PBE0-D3(BJ) on r2SCAN+rVV10 geometries predicts that the reaction Hf-O + CH3OH → Hf-OCH3 + H-O of one molecule with one Hf-O bond in amorphous HfSiO4 network (at one 2.02 Å bond picked as typical, with the attacked Hf bonded to 6 O, and the leaving O to 3 Hf at angles of 113° and 147° to the bond) (remark: a learned potential made the glass) has a calculated Γ-point band gap of the cell before the molecule is introduced of 6.71 eV and a calculated reactant-state energy gap of the cell at the Gamma point (molecule alongside) of 6.71 eV.
HSE06+D3(BJ) gives an O vacancy in the interfacial region between an amorphous Al2O3 film and the SnO(001) substrate (4.9 Å into the amorphous Al2O3 from interface 2, at a site bonded to 3 Al, Fermi level at the VBM of SnO, against O2 molecules) (remark: one site in one model; not checked against measurements) a defect formation energy E_f for q = +1 of 6.86 eV and a defect formation energy E_f for q = 0 of 6.53 eV.
DD-r2SCAN predicts that a Be–Te defect pair (BeGa–TeAs) in gallium arsenide (in its lowest form at each charge) has an algebraically smallest eigenvalue of Pij, the elastic dipole tensor, in the 0 charge state (positive if the crystal expands) of -0.1 eV, a middle principal value of the elastic dipole tensor Pij at q = 0 (positive = expands the crystal) of -0.1 eV and a highest principal component of the elastic dipole tensor, P_max (charge state 0, positive for expansion of the host) of 0.2 eV.
r2SCAN+rVV10 predicts that the reaction Ga-O + HCl → Ga-Cl + H-O of one molecule with one Ga-O bond in amorphous Ga2O3 network (at one 1.79 Å bond picked for a low transition state and for a low product, with the attacked Ga bonded to 4 O, and the leaving O to 2 Ga at an angle of 103° to the bond, in the product) (remark: a learned potential made the glass; other bonds change too; the molecule falls apart with no barrier; the attacked bond doesn't fully break) has a Bader effective charge of the Ga being attacked of 1.95 e, a Bader charge on the leaving O atom of -1.28 e, a Bader charge on the Cl atom of the molecule of -0.67 e and a Bader charge of the transferred hydrogen of 0.64 e.
r2SCAN gives an O atom (bonded to 3 In; to 4 In without the defect; 2.59 Å from the defect) at an O vacancy (charge +2; the missing O was bonded to 2 In and 1 Zn; nearest metals Zn at 2.1 Å, In at 2.5 Å, In at 2.5 Å, Zn at 2.6 Å and In at 3.4 Å) in amorphous ternary oxide containing indium and zinc in a mole ratio of 5 to 1 (remark: such values missed their lab check; a learned potential made the glass) a ¹⁷O NMR quadrupolar coupling parameter C_Q of 5.22 MHz and an EFG asymmetry parameter η of 0.30.
HSE06 on r2SCAN geometries gives heavily vanadium-doped 3C-SiC (F-43m, doping concentration 1.5×10²¹ cm⁻³, 3.12% Si-site substitution) (periodic array of neutral dopants, at the undoped r2SCAN lattice, site symmetry -42m, no spin-orbit coupling) (remark: not checked against measurements; another form is close in energy, and other methods may prefer it) a V share of the CB edge of 8.1 % and an exchange splitting of the conduction band minimum (minority minus majority spin) of 0.023 eV.
r2SCAN on HSE06 geometries predicts that Ca on Al's site next to Mg on Al's site in alpha-Al2O3 (space group R-3c) (charge -1, spin 1/2, about C1 symmetry) has a total spin population on the Al atoms of -0.01 electrons, a total spin population on the Ca atoms of 0.02 electrons, a total spin population on the Mg atoms of 0.00 electrons and a total spin population on the O atoms of 0.99 electrons.
HSE06-D3(BJ)//r2SCAN+rVV10 with a ωB97M-V cluster correction predicts that the reaction GeCl4(g) → GeCl3* + Cl* (dissociative adsorption) at the two atoms of the upper terrace's last dimer (bare Si and bare Si) on otherwise H-covered Si(001)-2×1 with rebonded SB steps (4.73 nm² cell) (remark: not checked against measurements) has an E_ads of the unreacted molecule (negative = bound) of -0.48 eV and an overall reaction energy, from the separated reactants to the product of -3.39 eV.
r2SCAN ΔSCF on HSE06 geometries predicts that an N atom (bonded to 3 Si at 1.72 to 1.76 Å; 2.7 Å from the defect's centre; 0.3 Å into the amorphous SiO2 from the interface) at a regular Si-Si bond with added NH (charge 0; 0.8 Å into the Si from the interface) in a stack of nitrided SiO2 on Si(001) (remark: atoms' shifts narrowly missed their lab check; one small model of the interface) has a ΔBE (N 1s, same atom, with defect minus without) of -0.11 eV.
CCSD(T)//ωB97X-D3(BJ) gives the homogeneous gas reaction in which IrCl(CO)2 oxidatively adds CH3OH to afford IrH(CH3O)Cl(CO)2 (remark: the same calculation in ωB97M-V missed its lab check on transition metals' reaction enthalpies) a ΔrH(298 K) of -34.1 kJ mol⁻¹.
r2SCAN on r2SCAN+rVV10 geometries gives the reaction Al-O + H2O → Al-OH + H-O of one molecule with one Al-O bond in amorphous LaAlO3 (at one 1.73 Å bond picked as typical, with the attacked Al bonded to 4 O, and the leaving O to 2 Al and 2 La at angles of 84°, 118° and 131° to the bond) (remark: not checked against measurements; a learned potential made the glass; other bonds change too; the search is unsure in glasses with a metal) an E(pre-reaction complex) − E(empty glass) − E(free molecule) of -0.19 eV.
r2SCAN ΔSCF on r2SCAN+rVV10 geometries predicts that an In atom (in CH4InO; bonded to O and C, and to 2 O of the surface) of the adsorbed product of the step O-InMe2* + H2O → O-InMe(OH)* + CH4 (earlier: InMe3 binds at O-H and loses Me as CH4) on (111) facet of In2O3 in the bixbyite structure, hydroxylated to 3.4 bridging OH per nm² (coverage 0.56 per nm²) (remark: its lab check passed, but had no case like this; its calibration, in a metal, may not carry over; the product may have lower forms) has an EB(In 3d5/2) (adsorbate-free surface E_vac = 0, calibrated to one experimental line) of 449.24 eV.
r2SCAN+rVV10//rev-vdW-DF2 predicts that the surface reaction CH3OH_ads → CH2OH_ads + H_ads on single-crystal Ir(100) (remark: not checked against measurements) has a ΔrE for separately adsorbed species of -0.62 eV.
r2SCAN gives Zr-site Ru (RuZr) in zirconium disilicide (space group Cmcm) (remark: not checked against measurements) a heat of solution of ruthenium (references: bulk Ru and bulk Zr) of 2.62 eV.
HISS predicts that interstitial O near the interface of orthorhombic Hf0.5Zr0.5O2(100) on amorphous SiO2 (0.2 Å into the orthorhombic Hf0.5Zr0.5O2 from interface 1, bonded to 1 Hf + 2 Zr at charge +1, bonded to 1 Hf + 2 Zr at charge -2) (remark: one site in one model; the defect moves or rebonds away from this site; the same calculation in HSE06 missed its lab check) has a U_eff = E(q+1) + E(q−1) − 2E(q) at q = 0 of 0.96 eV and a U_eff = E(q+1) + E(q−1) − 2E(q) at q = -1 of -1.60 eV.
binary-encounter-Bethe (BEB) theory on G0W0 levels//ωB97X-D3(BJ) predicts that gaseous IrCp (name: (cyclopentadienyl)iridium) (remark: not checked against measurements) has a total ionisation cross section σ_ion for 50 eV electrons of 20.8 Å², a total ionisation cross section σ_ion for 70 eV electrons of 21.4 Å², a total ionisation cross section σ_ion for 100 eV electrons of 20.4 Å², a total ionisation cross section σ_ion for 200 eV electrons of 16.0 Å², a total ionisation cross section σ_ion for 500 eV electrons of 9.27 Å² and a total ionisation cross section σ_ion for 1000 eV electrons of 5.60 Å².
ωB97X-D3(BJ) predicts that the reaction RhCl3(g) + SiHCl3(g) → Rh(SiCl3)Cl2(g) + HCl(g) has a H–Si bond length (reacting bond, second reactant) of 1.47 Å and a H–Si Mayer bond order in the second reactant (reacting bond) of 0.94.
HSE06 gives Hf-site La (LaHf) in hafnium oxide (space group Pca21) (charge +2, spin 3/2, about C1 symmetry, nucleus: O with 2 Hf at 2.09 to 2.10 Å, 1 O at 2.26 Å and 1 La at 2.44 Å, 4.39 Å from the atom with the most spin) (remark: a lower, rearranged state exists; the ground state is unsure; the defect's images may have set the spin's place; the electron may be partly the host's own) a ¹⁷O principal hyperfine coupling constant (smallest in magnitude) of 4.50 MHz, an intermediate-magnitude principal value of the ¹⁷O hyperfine tensor of 5.23 MHz, a ¹⁷O principal hyperfine coupling constant (largest in magnitude) of -68.1 MHz and a core spin-polarisation contribution to A_iso(¹⁷O) of 20.9 MHz.
rev-vdW-DF2//r2SCAN+rVV10 gives a neutral Cd atom on Al's site in AlAs(110) clean surface (1.36 nm² cell) (remark: r2SCAN+rVV10 missed its lab check) a surface segregation energy from the 6th atomic layer, negative if favorable of -0.63 eV, a ΔE_seg from layer 6 to layer 2, negative when the atom prefers layer 2 of -0.17 eV, an E(layer 3) − E(layer 6) of -0.07 eV and an E(layer 4) − E(layer 6) of -0.01 eV.
HSE06 on r2SCAN geometries predicts that substitutional Mg on the Ga site at the Ga core of a Lomer dislocation in gallium phosphide (space group F-43m) (Burgers vector 1/2⟨110⟩, line along ⟨110⟩, glide plane (001), core structure: 5/7 ring, one defect per 15.4 Å of line) (remark: not checked against measurements; includes the potential of a charged line, which depends on the cell; the crystal between the cell's cores is strongly sheared) has a (+1/-1) transition level above the bulk valence band maximum for the defect at the dislocation core of 0.72 eV.
r2SCAN predicts that an O atom (bonded to 4 In; 3.34 Å from the defect) at an O vacancy holding one H (charge -1; as H on metal; the missing O was bonded to 3 In and 1 Zn; nearest metals In at 2.1 Å, In at 2.1 Å, Zn at 2.2 Å, In at 2.6 Å and Zn at 3.7 Å) in amorphous In-Ga-Zn-O (In:Ga:Zn = 10:1:1) (remark: not checked against measurements; a learned potential made the glass; it may ionize in a larger cell; metals trap two of the electrons, and in HSE06 such forms are almost never as stable as charge +1; without the cell's charged background, about 0.2 eV higher per unit of positive charge; with the core hole its sign may differ) has an O 1s XPS binding energy shift (initial-state approximation) referenced to the mean of all O sites in the defect-free film of 0.11 eV and an O 1s binding energy shift in the initial-state approximation, relative to the same atom without the defect of -0.15 eV.
harmonic transition-state theory on RPBE//rev-vdW-DF2 gives CH2CHCH2* + O* → CH2CHCH* + OH* on Rh(100) a log10 of the site-normalized forward rate constant in s⁻¹ at unit coverages, 200 °C of 1.8, a log10 of the site-normalized forward rate constant in s⁻¹ at unit coverages, 300 °C of 3.6, a log10 of the site-normalized forward rate constant in s⁻¹ at unit coverages, 400 °C of 4.8 and a log₁₀(k_−1/s⁻¹), reverse step, per site with θ = 1 for each reacting adsorbate, T = 300 °C of 2.9.
r2SCAN predicts that H interstitial in an amorphous In-La mixed oxide (In:La = 5:1 by moles of metal) (charge +1, as a hydroxyl whose O is bonded to In at 2.21 Å, In at 2.30 Å, In at 2.42 Å, with the next O 2.23 Å from H) (remark: a learned potential made the glass; this method's wavenumbers just missed their lab check) has an O-H stretching vibration wavenumber without anharmonic correction of 3610 1/cm, an O–H bond distance of 0.974 Å and a q_Bader(H) of 0.57 e.
HSE06 gives oxygen vacancy near the GeO2/Ge(001) interface (0.9 Å into the amorphous GeO2 from interface 2, at a site bonded to 2 Ge, Fermi level at the VBM of Ge, against O2 molecules) (remark: one site in one model; not checked against measurements) a defect formation energy E_f for q = +2 of 4.90 eV, a defect formation energy E_f for q = +1 of 4.79 eV, a defect formation energy E_f for q = 0 of 3.08 eV, a defect formation energy E_f for q = -1 of 5.04 eV and a defect formation energy E_f for q = -2 of 5.71 eV.
HSE06 on r2SCAN geometries predicts that a Ga atom (bonded to 5 O; to 4 O without the defect; 3.79 Å from the defect) at interstitial H (charge -1; as H on metal; nearest metals Ga at 1.5 Å, Zn at 2.1 Å, Ga at 2.7 Å, Zn at 2.9 Å and Ga at 3.1 Å) in amorphous Ga-Zn oxide (Ga:Zn = 1:1) (remark: such values missed their lab check; a learned potential made the glass; usually not the lowest form at this charge) has a ⁷¹Ga NMR quadrupolar coupling parameter C_Q of -6.5 MHz.
rev-vdW-DF2 predicts that atomic I adsorbed on Si-terminated MnP-type RhSi(011) (axes b < a < c) precovered with 8.8 Cl per nm² (1.58 nm² cell) (remark: this method missed its lab check on clean surfaces) has a ΔE_ads (negative for stable adsorption) of -2.12 eV and a ΔE_ads relative to the clean surface (positive = weaker adsorption) of 0.45 eV.
optB88-vdW//rev-vdW-DF2 predicts that the reaction Ni(EtCp)* → Ni* + (EtCp)* on Ni/Si-terminated NiSi(010) (axes b < a < c) (remark: the same calculation in rev-vdW-DF2 missed its lab check) has an ETS − EIS, with the adsorbed reactant as initial state of 0.72 eV.
TASK gives oxygen vacancy near the HfSiO4/Si(001) interface (0.7 Å into the amorphous HfSiO4 from interface 2, the lower (001) face of Si against HfSiO4, at a site bonded to 2 Hf + 1 Si) (remark: one site in one model; shallow levels aren't counted) a stable charge state throughout the Si band gap of 0.00 e.
HSE06-D3(BJ)//r2SCAN+rVV10 gives the etch step *GaBr2 + Br2(g) → *GaBr2-Br + Br (on 1 As), where Br is shared with In (Br2 splitting its Br-Br bond; once the site has reacted with 2 Br2) on bare In0.5Ga0.5As(110) (1.46 nm² cell) (remark: not checked against measurements; a barrierless path may exist; a higher saddle may lie on the way; a lower path may exist; the alloy is an ordered stand-in; the reference surface relaxed to a lower form; the saddle covers only a later part of the step) an activation energy referenced to the starting configuration of the path of 0.73 eV and a transition-state energy relative to the separated reactants of -2.31 eV.
B3LYP-D4/C-PCM predicts that the second intermediate of the Si(OH)3–OSi(OSiH3)3 cluster (modelling SiO2) during hydrolytic cleavage of its Si–O bond in water (3 further explicit waters, in pure water, associative path; at this point: adduct) has a length of the Si–O bond to the leaving group of 1.799 Å.
r2SCAN ΔSCF on r2SCAN+rVV10 geometries predicts that a surface Zr atom (bonded to 6 O, and to Cl of the adsorbate; 1.6 Å below the adsorbate-free surface's top heavy atom) beside the adsorbed product of the step O-H* + TaCl5 → O-TaCl4* + HCl on hydroxylated (-111) surface of monoclinic ZrO2 with 4.5 bridging OH groups per nm² (coverage 0.75 per nm²) (remark: its lab check passed, but had no case like this; its calibration, in a metal, may not carry over; the product may have lower forms; less sure for a transition metal in a compound) has an EB(Zr 3d5/2) (adsorbate-free surface E_vac = 0, calibrated to one experimental line) of 185.90 eV.
r2SCAN+rVV10 predicts that NaCl-type MgO with 4 Be substituted for Mg per 16 formula units (one quasi-random cell, (111) film clamped to the lattice of TiN, space group P1, pseudocubic axes a ≤ b ≤ c) (remark: this method missed its lab check; for one orientation of the dopants; the film keeps a shear from its dopants' order; r2SCAN+rVV10 missed a lab check of how strain shifts anatase's soft mode) has a soft TO mode frequency for E ∥ c of 437 1/cm, a soft-mode share of the a-axis lattice permittivity of 0.06 and a soft-mode dielectric strength normalised to the sum over all polar phonons (E ∥ c) of 0.10.